Simulation summary

Calculations on Ta(CH3)3Cl2* dissociation to Ta(CH3)2Cl2* and CH3* on the Si-terminated TaSi2(10-12) surface at a precoverage of 6.5 I nm⁻² (1.53 nm² surface supercell) with RPBE//rev-vdW-DF2 (remark: the surface itself rearranges; the layer rearranges into a higher form than its reference, and a lower one may exist; the search may have missed a lower arrangement of the layer; only an estimate, as no saddle converged; it binds differently on the clean surface) yield an energy of the transition state less that on the clean surface, both relative to the gas of 1.90 eV.
Calculations on the reaction Rh(C2H4)2(acac)* → Rh(CH3C(O)CHC(CH2)O)(C2H4)2* + H* on Rh(211) precovered with 4.5 Si per nm² (1.78 nm² cell, acac: acetylacetonate) with optB88-vdW//rev-vdW-DF2 (remark: the same calculation in rev-vdW-DF2 missed its lab check on clean surfaces' barriers; it binds differently on the clean surface) yield an energy of the transition state less that on the clean surface, both relative to the gas of 0.16 eV.
Calculations on the reaction SiH3N(CH3)2* → N(CH3)2* + SiH3* on Co/Si-terminated CoSi(100) precovered with 1.9 (EtCp) per nm² (1.56 nm² surface supercell) with RPBE//rev-vdW-DF2 (remark: only an estimate, as no saddle converged; the clean surface's cell may differ in width) yield an energy of the transition state less that on the clean surface, both relative to the gas of 0.32 eV.
Calculations on the reaction Ru(C2H5)Cp(CO)2* → Ru(C2H4)Cp(CO)2* + H* on Ru(10-15) precovered with 8.9 O per nm² (1.69 nm² surface supercell) with RPBE//rev-vdW-DF2 (remark: the layer has a lower arrangement that the search missed; the layer rearranges into a higher form than its reference, and a lower one may exist; the search may have missed a lower arrangement of the layer; it binds differently on the clean surface; further bonds break past the saddle) yield an energy of the transition state less that on the clean surface, both relative to the gas of 1.36 eV.
Calculations on the reaction NiCl2* + Si* → NiCl* + SiCl* on Ni-terminated δ-Ni2Si(100) (axes b < a < c) precovered with 13.4 Si per nm² (1.05 nm² cell) with optB88-vdW//rev-vdW-DF2 (remark: the same calculation in rev-vdW-DF2 missed its lab check on clean surfaces' barriers; the clean surface's value is doubtful; the barrier may be too low, as DFT didn't follow the whole path) yield an energy of the transition state less that on the clean surface, both relative to the gas of 0.66 eV.
With rev-vdW-DF2, we obtain for the decomposition of surface-bound Si3H8 to surface-bound SiH3SiH2SiH2 and H on Si-terminated IrSi(011) (b < a < c) bearing an Cl precoverage of 8.9 per nm² (1.57 nm² surface supercell) (remark: this method missed its lab check on clean surfaces' barriers; the saddle has no imaginary mode on a rigid slab; DFT didn't follow the whole path; it binds differently on the clean surface; the clean surface's value is doubtful) an energy of the transition state less that on the clean surface, both relative to the gas of 0.52 eV.
Calculations on SiH2Cl2* → SiH2Cl* + Cl* over Si-terminated CoSi2(111) in the presence of 1.3 iPr-amd per nm² (1.49 nm² cell, iPr-amd: N,N'-diisopropylacetamidinate) with RPBE//rev-vdW-DF2 (remark: the clean surface was searched harder than the layer; the clean surface's cell may differ in width) yield an energy of the transition state less that on the clean surface, both relative to the gas of 0.99 eV.
Calculations on the reaction Ir(C2H4)2(acac)* → Ir(C2H4)(acac)* + C2H4* on Ir(111) precovered with 15.5 Zn per nm² (1.61 nm² cell, acac: acetylacetonate) with RPBE//rev-vdW-DF2 (remark: it binds differently on the clean surface; the clean surface's value is doubtful) yield an energy of the transition state less that on the clean surface, both relative to the gas of 1.05 eV.
Calculations on the reaction Ni(CH2CHCH2)(Cp)* → Ni(Cp)* + CH2CHCH2* on Al/Ni-terminated NiAl(110) precovered with 10.7 H per nm² (0.94 nm² cell) with r2SCAN+rVV10//rev-vdW-DF2 (remark: the same calculation in rev-vdW-DF2 missed its lab check on clean surfaces' barriers; DFT didn't follow the whole path; the clean surface's value is doubtful) yield an energy of the transition state less that on the clean surface, both relative to the gas of -0.26 eV.
Calculations on the reaction SiH4* + F* → SiH3* + HF* on Ru/Si-terminated CsCl-type RuSi(110) precovered with 12.3 F per nm² (0.97 nm² surface supercell) with r2SCAN+rVV10//rev-vdW-DF2 (remark: the same calculation in rev-vdW-DF2 missed its lab check on clean surfaces' barriers; the layer has a lower arrangement that the search missed; the surface itself rearranges; the layer rearranges into a lower form than its reference; may include a further rebuilding of the surface; it binds differently on the clean surface) yield an energy of the transition state less that on the clean surface, both relative to the gas of 1.66 eV.
With r2SCAN+rVV10//rev-vdW-DF2, we obtain for the reaction NiCl2* + H* -> NiCl* + HCl* on silicon-terminated NiSi2(111) precovered with 7.8 H/nm² (1.15 nm² surface supercell) (remark: the same calculation in rev-vdW-DF2 missed its lab check on clean surfaces' barriers; the layer rearranges into a higher form than its reference, and a lower one may exist) an energy of the transition state less that on the clean surface, both relative to the gas of 0.57 eV.
Calculations on the reaction Al(C2H5)3* → Al(C2H5)2* + C2H5* on Al-terminated Al3Ta(110) precovered with 7.2 CH3 per nm² (1.4 nm² cell) with optB88-vdW//rev-vdW-DF2 (remark: the same calculation in rev-vdW-DF2 missed its lab check on clean surfaces' barriers; the layer has a lower arrangement that the search missed; only an estimate, as no saddle converged; it binds differently on the clean surface; the clean surface's value is doubtful) yield an energy of the transition state less that on the clean surface, both relative to the gas of 2.31 eV.
Calculations on the reaction AlH3(N(CH3)3)* → AlH3* + N(CH3)3* on Mo(110) precovered with 2.9 (CH3)3CN per nm² (1.75 nm² surface supercell) with RPBE//rev-vdW-DF2 (remark: the clean surface was searched harder than the layer; only an estimate, as no saddle converged; the clean surface's cell may differ in width) yield an energy of the transition state less that on the clean surface, both relative to the gas of 1.29 eV.
With optB88-vdW//rev-vdW-DF2, we obtain for the reaction SiH3CH3* → SiH2CH3* + H* on Ni/Si-terminated NiSi(111) precovered with 1.3 iPr-amd per nm² (1.54 nm² cell, iPr-amd: N,N'-diisopropylacetamidinate) (remark: the same calculation in rev-vdW-DF2 missed its lab check on clean surfaces' barriers; only an estimate, as no saddle converged; the clean surface's cell may differ in width) an energy of the transition state less that on the clean surface, both relative to the gas of -0.04 eV.
Calculations on the reaction AlH(CH3)2* → AlH(CH3)* + CH3* on the Al/Ir termination of IrAl(110) precovered by F at 9.8 per nm² (1.02 nm² surface supercell) with rev-vdW-DF2 (remark: this method missed its lab check on clean surfaces' barriers; the layer has a lower arrangement that the search missed; the saddle has no imaginary mode on a rigid slab; the surface itself rearranges; the layer rearranges into a higher form than its reference, and a lower one may exist; the search may have missed a lower arrangement of the layer; may include a further rebuilding of the surface; the clean surface was searched harder than the layer; the clean surface's value is doubtful) yield an energy of the transition state less that on the clean surface, both relative to the gas of -1.39 eV.
With rev-vdW-DF2, we obtain for the reaction Al(CH3)2Cl* → Al(CH3)2* + Cl* on Al-terminated θ-CuAl2(001) precovered with 2.2 hfac per nm² (1.83 nm² cell, hfac: hexafluoroacetylacetonate) (remark: this method missed its lab check on clean surfaces' barriers; the layer has a lower arrangement that the search missed; the surface itself rearranges; counts from the reactant's rearranged layer; the top may be too high, as its layer is in a higher form than the reactant's; the search may have missed a lower arrangement of the layer; it binds differently on the clean surface; the clean surface's cell may differ in width) an energy of the transition state less that on the clean surface, both relative to the gas of 0.56 eV.